Calculated properties

rutile-type TiO2 with 2 substitutional Al on the Ti sublattice and 1 vacancy on the O sublattice per 16-formula-unit cell, lowest-energy configuration found, (110) film under 0% biaxial strain, space group Cm, ideal rutile axes with a ≤ b by DFT-PBEsol (remark: the same calculation in PBEsol on the r2SCAN+rVV10 structure missed its lab check; for one orientation of the dopants) -> electronic dielectric constant along a 6.16, optical dielectric constant along the b axis 6.16, electronic (ion-clamped) permittivity along c 7.56
short-circuited V(001)/BaTiO3(001)/V(001) capacitor with a tetragonal P4mm film, 17 cation planes thick, ending in TiO2, bcc V strained to fit the film, abrupt single-domain model, at the interface that the polarization points away from by r2SCAN+rVV10 (remark: not checked against measurements; the electrode is strained by up to 5.9%) -> areal density of contacts between oxygen in the film and vanadium in the electrode 12.7 per nm², minimum distance between O in the film and V in the electrode 1.92 angstrom, ⟨d⟩ of O(film)–V(electrode) contacts 1.93 angstrom, areal density of contacts between titanium in the film and vanadium in the electrode 31.8 per nm², minimum distance between Ti in the film and V in the electrode 2.89 angstrom, ⟨d⟩ of Ti(film)–V(electrode) contacts 3.03 angstrom
HCl adsorbed on bare Rh(111), coverage 1.01 per nm², reacted: split into Cl (on Rh) and H (on Rh), 1 Cl-H bond opened by rev-vdW-DF2 (remark: the same calculation in r2SCAN+rVV10 missed its lab check; other products may be lower) -> adsorption energy of the reacted state relative to the gas-phase molecule (negative if exothermic) -1.83 eV
Ti self-diffusion in bulk hcp Ti by RPBE (remark: the same calculation in r2SCAN missed its lab check; not relaxed in its magnetic state) -> migration barrier of the Ti vacancy 0.62 eV
H-terminated Si(100)-(2×1), one H per surface dimer atom, reaction SiHCl3 → SiHCl2* + Cl* (opening one of the surface's Si-Si bonds), supercell area of 1.18 nm² by optB88-vdW//r2SCAN+rVV10 (remark: r2SCAN+rVV10 missed its lab check on barriers; a lower path may exist) -> activation barrier from the adsorbed state 2.31 eV, apparent activation energy relative to the separated reactants 1.89 eV
interstitial H in amorphous In-Ga-Zn oxide (In:Ga:Zn = 2:1:1), 171-atom sample no. 4 by HSE06 (relaxed in HSE06) + transition-state theory with r2SCAN prefactors (remark: a learned potential made the glass; the activation energy is too high, to judge by measurements) -> log10 of the defect diffusivity in cm²/s, charge +1, 100 °C -16.2, log10 of the defect diffusivity in cm²/s, charge +1, 200 °C -13.4, log10 of the defect diffusivity in cm²/s, charge +1, 300 °C -11.6, log10 of the defect diffusivity in cm²/s, charge +1, 400 °C -10.3
the Σ7 (321) twin boundary in B20 CoSi by RPBE (remark: not checked against measurements) -> grain boundary energy 1.240 J/m^2
monoclinic HfO2 (P21/c, monoclinic), O_i, overall spin moment 1 μB when the defect charge is +1, 0 μB when it is 0 by DFT-HSE06 -> E(+/0) - E_VBM 0.93 eV, E_CBM - E(+/0) 4.79 eV
gaseous HMe-amd⁺, doublet, cation of: N,N'-dimethylacetamidine by ωB97X-D3(BJ) -> least positive CH3 fragment charge (Hirshfeld) 0.20 e, Hirshfeld charge of the most positive CH3 group 0.26 e, charge from Hirshfeld population analysis on the N atom with no H attached -0.04 e, charge from Hirshfeld population analysis on the C atom with no H attached 0.18 e, sum of Hirshfeld atomic charges in the NH group 0.16 e, minimum stockholder (Hirshfeld) spin population summed over the atoms of one CH3 group 0.03
dimerized (100) face of Si0.5Ge0.5 (2×1 reconstruction, every dimer atom singly H-terminated), reaction Si-H* + Si2H6 → Si-SiH2(SiH3)* + H2, supercell area of 1.22 nm² by r2SCAN+rVV10 (remark: one random arrangement of the alloy; other bonds change too) -> length of the new Si-Si bond in the product 2.35 Å
surface reaction Al(N(CH3)2)F2(ads) → Al(N(CH3)2)F(ads) + F(ads) on NiAl(110) with Al/Ni termination by r2SCAN+rVV10//rev-vdW-DF2 (remark: the same calculation in rev-vdW-DF2 missed its lab check) -> energy barrier for the surface reaction from the adsorbed initial state 0.94 eV, E_TS − E(gas-phase reactant) -1.66 eV
tetragonal MgF2, Si_F by DFT-r2SCAN -> net atomic charge of Si from Bader analysis, defect charge state +3 1.81 e, net atomic charge of Si from Bader analysis, defect charge state +2 1.01 e, net atomic charge of Si from Bader analysis, defect charge state +1 0.24 e, net atomic charge of Si from Bader analysis, defect charge state 0 -0.61 e, net atomic charge of Si from Bader analysis, defect charge state -1 -1.34 e, net atomic charge of Si from Bader analysis, defect charge state -2 -2.07 e